- OH-treated Ga dangling bond (N3 back-bonded) near the SiO2/Al0.25Ga0.75N interface on the polar faces, 0.5 Å into the Al0.25Ga0.75N from interface 1, the metal face, (0001), of Al0.25Ga0.75N against SiO2: HISS (remark: one site in one model; the site was built around H, so may be tight; a lower structure may be missing; the passivant also bonds to other atoms; not checked against measurements) binding energy (positive if bound) relative to a free OH radical (charge 0 before and after) 5.38 eV, binding energy (positive if bound) relative to a free OH radical (Fermi level at the VBM of Al0.25Ga0.75N) 1.77 eV, binding energy (positive if bound) relative to a free OH radical (Fermi level at mid-gap of Al0.25Ga0.75N) 4.07 eV, binding energy (positive if bound) relative to a free OH radical (Fermi level at the CBM of Al0.25Ga0.75N) 5.04 eV
- a Ga dangling bond (backed by three N) with added OH near the interface of Si3N4 on the polar faces of GaN, 0.6 Å into the GaN from interface 1, the Ga face, (0001), of GaN against Si3N4: r2SCAN (remark: one site in one model; the defect moves or rebonds away from this site; the site was built around H, so may be tight; a lower structure may be missing; the passivant also bonds to other atoms; its depth differs with its charge; not checked against measurements) binding energy (positive if bound) relative to a free OH radical (Fermi level at the CBM of GaN) 4.75 eV
- In dangling bond (backed by two P and one O) with added OH near the interface of Al2O3 on In-terminated InP(001), 0.4 Å into the InP from interface 1, the upper cation-terminated (001) face of InP against Al2O3: HISS (remark: one site in one model; the site was built around H, so may be tight; a lower structure may be missing; the passivant also bonds to other atoms; not checked against measurements) binding energy (positive if bound) relative to a free OH radical (charge 0 before and after) 4.04 eV, binding energy (positive if bound) relative to a free OH radical (Fermi level at the CBM of InP) 4.04 eV